Calculations on NbPdGe in P6_3/mmc, hexagonal with r²SCAN yield an E_form of -0.38 eV atom⁻¹.